Calculated properties

a-InGaZnO<sub>4</sub> (6.9 OH/nm²), reaction O-[C3H9Si]* + HfCl4 → O-HfCl3* + [C3H9Si]Cl at a full inhibitor layer of (dimethylamino)trimethylsilane (bound by SiMe3(NMe2) + H* → SiC3H9* + C2H7N; 3.4 per nm²), less one molecule per cell,, surface cell area 1.16 nm² | rev-vdW-DF2//r²SCAN+rVV10 (remark: not checked against measurements; includes a rearrangement of the surface; one patch of a glass that a learned potential made; the slab has a lower form) | reaction energy (from the separated reactants to the separated products): -0.53 eV
α-quartz SiO2 [P3221], Ce on Si's site | DD-RSH-CAM | distance from the Ce atom to its nearest neighbour, O (charge -1): 2.16 Å | displacement of the Ce atom from the lattice site (charge -1): 0.33 Å | distance from the Ce atom to its nearest neighbour, O (charge -3): 2.17 Å | displacement of the Ce atom from the lattice site (charge -3): 0.45 Å